DFT results

Compound  Symmetry  System  Method  Result
CaLaPt2Zn2  P-3m1  -  PBEsol  density ρ 9.360 g cm⁻³; average nearest-neighbor distance 2.727 Å; a 4.394 Å; lattice constant c 7.428 Å; average Ca-site bond length (12 nearest neighbors) 3.101 Å
AlSnSbTe4  R3m  -  r2SCAN+rVV10  density ρ 6.073 g cm⁻³; average nearest-neighbor distance 2.942 Å; a 4.212 Å; lattice constant c 41.53 Å; average Al-site bond length (6 nearest neighbors) 2.880 Å
LiNbOsSn  F-43m  -  r2SCAN  density ρ 10.71 g cm⁻³; average nearest-neighbor distance 2.741 Å; a 6.329 Å; average Sn-site bond length (8 nearest neighbors) 2.741 Å
ordered Mg0.5Cd0.5CN2  R-3m  1 + 1 superlattice  r2SCAN  density ρ 3.725 g cm⁻³; average nearest-neighbor distance 1.494 Å; a 3.403 Å; lattice constant c 28.91 Å; average distance d_avg from Mg to the 6 nearest atoms 2.246 Å; average distance d_avg from Cd to the 6 nearest atoms 2.341 Å